First-principles data

crystal; space group; system; functional; remark; A_iso(¹¹⁵In) [MHz]; anisotropic ¹¹⁵In hyperfine interaction constant b (A∥ = a + 2b) [MHz]
bixbyite In2O3; Ia-3; Al on In's site next to Al on In's site, charge +1, spin 1/2, on the In site with 6 O at a mean 2.18 Å and the In site with 6 O at a mean 2.19 Å, about C1 symmetry, nucleus: In with 6 O at 2.11 to 2.32 Å, 2.32 Å from the atom with the most spin; DD-PBE0 on HSE06 geometries; the isotropic part lacks core polarization; -238; -6.20